Simulation summary

With r2SCAN+rVV10, we obtain for the reaction Si-O + NH3 → Si-NH2 + H-O of one molecule with one Si-O bond in porous carbon-doped oxide (SiCOH) with a methyl-to-silicon ratio of 2:3 (Si27C18O45H54 supercell) (at one 1.62 Å bond picked as typical, with the attacked Si bonded to 3 O and 1 C, and the leaving O to 2 Si at an angle of 141° to the bond) (remark: barely checked against measurements; the glass is a bond-switching model; probably about 0.2 eV too low, to judge by coupled cluster on molecules) a transition-state energy (relative to the free gas and the empty glass) of 1.58 eV and an activation barrier (from the molecule's lowest state beside the bond) of 1.88 eV.

Calculations on the reaction MoOCl4 → MoOCl3* + Cl* at a full inhibitor layer of butylphosphonic acid (bound by BuPO3H2 → PC4H10O3* + ½ H2; 5.4 per nm²) on W(110) (clean surface) (1.48 nm² cell) with optB88-vdW//r2SCAN+rVV10 (remark: not checked against measurements; the inhibitors move aside, over an unknown barrier; the top may be a constrained point on the way into the layer) yield a transition-state energy (relative to the separated reactants) of -0.69 eV.

Calculations on the reaction Hf(NMe2)4 → C8H23HfN4* + H* (by C-H scission; Hf(NMe2)4 = tetrakis(dimethylamido)hafnium) at a full inhibitor layer of bis(dimethylamino)dimethylsilane (bound by SiMe2(NMe2)2 → SiC6H17N2* + ½ H2; 1.9 per nm²), less one molecule per cell, on Ru(0001) (clean surface) (1.57 nm² cell) with r2SCAN+rVV10 (remark: not checked against measurements; an unconfirmed saddle) yield a transition-state energy (relative to the separated reactants) of -0.74 eV, an activation barrier (from the adsorbed state) of 0.46 eV and a shift of the transition-state energy by the inhibitor (inhibited less uninhibited surface, each at its best site) of 2.84 eV.

With rev-vdW-DF2//r2SCAN+rVV10, we obtain for the reaction MoCp2H2 → MoH(C5H5)2* + H* (MoCp2H2 = bis(cyclopentadienyl)dihydridomolybdenum) at a full inhibitor layer of bis(dimethylamino)dimethylsilane (bound by SiMe2(NMe2)2 → SiC6H17N2* + ½ H2; 2.0 per nm²), less one molecule per cell, on Mo(110) (clean surface) (1.54 nm² cell) (remark: not checked against measurements) a transition-state energy (relative to the separated reactants) of -1.74 eV, an activation barrier (from the adsorbed state) of 0.17 eV, a shift of the transition-state energy by the inhibitor (inhibited less uninhibited surface, each at its best site) of 1.17 eV and a reaction energy (from the separated reactants to the adsorbed products) of -2.41 eV.

With rev-vdW-DF2//r2SCAN+rVV10, we obtain for the reaction MoCl5 → MoCl4* + Cl* at a full inhibitor layer of acetic acid (bound by AcOH → C2H3O2* + ½ H2; 6.7 per nm²), less one molecule per cell, on Cu(111) (clean surface) (1.48 nm² cell) (remark: not checked against measurements; the inhibitors move aside, over an unknown barrier; the top may be a constrained point on the way into the layer) a transition-state energy (relative to the separated reactants) of -0.85 eV and a shift of the transition-state energy by the inhibitor (inhibited less uninhibited surface, each at its best site) of 1.54 eV.

With r2SCAN+rVV10, we obtain for the reaction [C6H4N3]* + HfCp(NMe2)3 → NMe2* + [C6H4N3]Hf(C5H5)(NMe2)2 (HfCp(NMe2)3 = (cyclopentadienyl)tris(dimethylamido)hafnium) at a full inhibitor layer of benzotriazole (bound by benzotriazole + NH2* → C6H4N3* + NH3; 3.4 per nm²) on amorphous Si3N4 film surface with NH2 and NH site densities of 4.3 and 4.3 nm⁻², respectively (1.16 nm² cell) (remark: not checked against measurements; from a constrained structure, not a true saddle; its edge-sharing tetrahedra may be unusually reactive; one patch of a glass that a learned potential made; the slab has a lower form) a transition-state energy (relative to the separated reactants) of 4.29 eV and an activation barrier (from the adsorbed state) of 5.04 eV.

With optB88-vdW//r2SCAN+rVV10, we obtain for the reaction O-H* + Mo(NtBu)2(NMe2)2 → O-Mo(NtBu)2(NMe2)* + HNMe2 (Mo(NtBu)2(NMe2)2 = bis(tert-butylimido)bis(dimethylamido)molybdenum) at a full inhibitor layer of butylphosphonic acid (bound by BuPO3H2 + OH* → PC4H10O3* + H2O; 3.4 per nm²), less one molecule per cell, on amorphous SiO2 with 4.1 OH per 100 Å² of surface (1.45 nm² cell) (remark: not checked against measurements; a lower path may exist; one patch of a glass that a learned potential made; the slab has a lower form) a transition-state energy (relative to the separated reactants) of -0.69 eV and an activation barrier (from the adsorbed state) of 0.89 eV.

With ωB97M-V//r2SCAN+rVV10, we obtain for the reaction O-H* + Hf(NEtMe)4 → O-Hf(NEtMe)3* + HNEtMe (Hf(NEtMe)4 = tetrakis(ethylmethylamido)hafnium) at a full inhibitor layer of butanethiol (bound by BuSH + OH* → C4H9S* + H2O; 3.3 per nm²) on amorphous HfO2 with 6.7 OH per nm² (1.19 nm² cell) (remark: not checked against measurements; from a constrained structure, not a true saddle; one patch of a glass that a learned potential made) a transition-state energy (relative to the separated reactants) of 0.55 eV, an activation barrier (from the adsorbed state) of 1.54 eV and a shift of the transition-state energy by the inhibitor (inhibited less uninhibited surface, each at its best site) of 2.80 eV.

Calculations on the reaction [C5H7O2]* + Mo(NtBu)2(NMe2)2 → NMe2* + [C5H7O2]Mo(NtBu)2(NMe2)* (Mo(NtBu)2(NMe2)2 = bis(tert-butylimido)bis(dimethylamido)molybdenum) at a full inhibitor layer of acetylacetone (enol) (bound by Hacac + OH* → C5H7O2* + H2O; 3.6 per nm²), less one molecule per cell, on amorphous Al2O3 with 7.2 OH per 100 Å² of surface (1.11 nm² cell) with ωB97M-V//r2SCAN+rVV10 (remark: not checked against measurements; a lower path may exist; one patch of a glass that a learned potential made; the slab has a lower form) yield a transition-state energy (relative to the separated reactants) of 1.33 eV.

With rev-vdW-DF2//r2SCAN+rVV10, we obtain for the reaction MoOCl4 → MoOCl3* + Cl* at a full inhibitor layer of aniline (bound by aniline → C6H6N* + ½ H2; 4.5 per nm²) on clean (100)-oriented TiN surface (1.78 nm² cell) (remark: not checked against measurements; an unconfirmed saddle; the top may be a constrained point on the way into the layer) a transition-state energy (relative to the separated reactants) of 0.06 eV and a shift of the transition-state energy by the inhibitor (inhibited less uninhibited surface, each at its best site) of 4.52 eV.

With HSE06-D3(BJ)//r2SCAN+rVV10, we obtain for the reaction [C6H6N]* + Hf(NMe2)4 → NMe2* + [C6H6N]Hf(NMe2)3* (Hf(NMe2)4 = tetrakis(dimethylamido)hafnium) at a full inhibitor layer of aniline (bound by aniline + OH* → C6H6N* + H2O; 2.3 per nm²) on hydroxylated m-ZrO2(-111), bridging OH coverage 4.5 nm⁻² (1.33 nm² cell) (remark: not checked against measurements; from a constrained structure, not a true saddle; the top may be a constrained point on the way into the layer) a transition-state energy (relative to the separated reactants) of -0.61 eV.

With r2SCAN on r2SCAN+rVV10 geometries, we obtain for the reaction Si-C + H2O → Si-OH + H-C of one molecule with one Si-C bond in hydrogenated amorphous SiC with 42 atomic percent hydrogen (simulated as Si40C44H60) (lowest found in a search over such bonds) (remark: barely checked against measurements; the glass is a bond-switching model; probably about 0.2 eV too low, to judge by coupled cluster on molecules) a transition-state energy (relative to the free gas and the empty glass) of 1.20 eV.

Calculations on the reaction [C4H9S]* + MoO2Cl2 → Cl* + [C4H9S]MoO2Cl at a full inhibitor layer of butanethiol (bound by BuSH + OH* → C4H9S* + H2O; 3.1 per nm²) on amorphous Ta2O5 with 4.7 OH per 100 Å² of surface (1.27 nm² cell) with rev-vdW-DF2//r2SCAN+rVV10 (remark: not checked against measurements; an unconfirmed saddle; one patch of a glass that a learned potential made; the slab has a lower form) yield a transition-state energy (relative to the separated reactants) of -0.30 eV and an activation barrier (from the adsorbed state) of 0.44 eV.

With r2SCAN+rVV10, we obtain for the reaction P-O + H2 → P-H + H-O of one molecule with one P-O bond in BPSG (Si28B6P4O75 model, Si:B:P = 14:3:2) (at one 1.56 Å bond picked as typical, with the attacked P bonded to 4 O, and the leaving O to 1 P and 1 Si at an angle of 143° to the bond) (remark: barely checked against measurements; the glass is a bond-switching model; other bonds change too; probably about 0.2 eV too low, to judge by coupled cluster on molecules; the highest of 2 saddles; the H passes by way of another atom; a higher saddle may lie on the way) a transition-state energy (relative to the free gas and the empty glass) of 2.15 eV and an activation barrier (from the molecule's lowest state beside the bond) of 1.88 eV.

Calculations on the reaction HfCl4 → HfCl3* + Cl* (with further changes of bonds) on unpassivated (010)-oriented NiSi (Pnma axes, with b the smallest lattice constant) (1.13 nm² cell) with rev-vdW-DF2//r2SCAN+rVV10 (remark: r2SCAN+rVV10 missed its lab check on barriers; the slab has a lower form) yield a transition-state energy (relative to the separated reactants) of -1.31 eV.

With optB88-vdW//r2SCAN+rVV10, we obtain for the reaction O-H* + HfCl4 → O-HfCl3* + HCl at a full inhibitor layer of bis(dimethylamino)dimethylsilane (bound by SiMe2(NMe2)2 + H* → SiC4H12N* + C2H7N; 1.4 per nm²) on Cu2O(100) slab with 5.6 bridge-bonded OH per nm² (native Cu oxide model) (1.43 nm² cell) (remark: not checked against measurements) a transition-state energy (relative to the separated reactants) of -0.38 eV, an activation barrier (from the adsorbed state) of 1.07 eV, a shift of the transition-state energy by the inhibitor (inhibited less uninhibited surface, each at its best site) of 0.30 eV, a reaction energy (from the separated reactants to the adsorbed products) of -0.62 eV and a reaction energy (from the separated reactants to the separated products) of -0.45 eV.

With rev-vdW-DF2//r2SCAN+rVV10, we obtain for the reaction O-H* + MoOF4 → O-MoF4(OH)* on w-CoO(0001) with a bridging OH density of 5.7 × 10¹⁴ cm⁻² (Co native oxide model) (1.40 nm² cell) (remark: r2SCAN+rVV10 missed its lab check on barriers; a higher saddle may lie on the way; other bonds change too; this method nearly closes the oxide's gap) a transition-state energy (relative to the separated reactants) of -1.30 eV.

With r2SCAN on r2SCAN+rVV10 geometries, we obtain for the reaction Si-O + NH3 → Si-NH2 + H-O of one molecule with one Si-O bond in Si30C10O55H30 model of organosilicate glass (SiCOH) with a methyl-to-silicon ratio of 1:3 (at one 1.63 Å bond picked for a low transition state, with the attacked Si bonded to 4 O, and the leaving O to 2 Si at an angle of 126° to the bond) (remark: barely checked against measurements; the glass is a bond-switching model; probably about 0.2 eV too low, to judge by coupled cluster on molecules) a transition-state energy (relative to the free gas and the empty glass) of 0.77 eV and an activation barrier (from the molecule's lowest state beside the bond) of 1.02 eV.